Simulation summary

At the optB88-vdW level, the (110) surface plane of bcc Ta (4.6 Å film) shows a density of states within about 0.2 eV of the Fermi level of 1.452 states/eV per atom. At the optB86b-vdW level, the (100) surface plane of WMoGe₂Si₂ in C2/m (16.0 Å film) shows a density of states within about 0.2 eV of the Fermi level of 0.417 states/eV per atom. At the r²SCAN+rVV10 level, a freestanding sheet of MnOF in Pnma (1 layer) shows a density of states within about 0.2 eV of the Fermi level of 0.172 states/eV per atom, a spin polarisation near the Fermi level of 100 % and a largest spin moment on one atom of 3.791 μB. According to DFT (PBE), the (001) surface plane of bcc Fe (5.7 Å film) has a density of states within about 0.2 eV of the Fermi level of 1.365 states/eV per atom, a spin polarisation near the Fermi level of -66.75 % and a largest spin moment on one atom of 2.923 μB. According to DFT (LDA), the (11-20) surface of TiP-type ZrAs in P63/mmc (3.8 Å film) has a density of states within about 0.2 eV of the Fermi level of 0.552 states/eV per atom. At the DFT (PBEsol) level, the (100) surface plane of NaFeAs in P4/nmm (5.8 Å film) (remark: doubtful) shows a density of states within about 0.2 eV of the Fermi level of 1.212 states/eV per atom. At the DFT (PBEsol) level, the (010) surface plane of TaNbAl₆ in C2/m (3.8 Å film) shows a density of states within about 0.2 eV of the Fermi level of 0.996 states/eV per atom. At the revPBE level, the (110) surface plane of NiCuSi in F4̄3m (9.5 Å film) shows a density of states within about 0.2 eV of the Fermi level of 0.496 states/eV per atom. At the DFT (PBEsol) level, the (001) surface plane of NbGe₂ in I4/mmm (8.5 Å film) shows a density of states within about 0.2 eV of the Fermi level of 0.384 states/eV per atom. According to DFT (r2SCAN), the (001) surface of orthorhombic PtSi in Pnma (6.0 Å film) has a density of states within about 0.2 eV of the Fermi level of 0.500 states/eV per atom. At the DFT (r2SCAN) level, the (100) surface of Nb2Mo3 in C2/m (13.0 Å film) shows a density of states within about 0.2 eV of the Fermi level of 0.710 states/eV per atom. According to optB88-vdW, the (112̄0) surface plane of hcp Hf in P6₃/mmc (8.0 Å film) (remark: doubtful) has a density of states within about 0.2 eV of the Fermi level of 0.826 states/eV per atom. At the SCAN level, 2H-TaS₂ in P6₃/mmc shows a density of states within about 0.2 eV of the Fermi level of 0.721 states/eV per atom. At the PW91 level, the (001) surface plane of rock-salt ZrN in Fm3̄m (13.7 Å film) shows a density of states within about 0.2 eV of the Fermi level of 0.290 states/eV per atom. According to DFT (PBEsol), the (001) surface plane of Pt2Mo-type VNi₂ (11.3 Å film) has a density of states within about 0.2 eV of the Fermi level of 1.200 states/eV per atom. At the DFT (r2SCAN) level, the (010) surface plane of W₂MoSi₆ in Fmmm (11.8 Å film) shows a density of states within about 0.2 eV of the Fermi level of 0.329 states/eV per atom.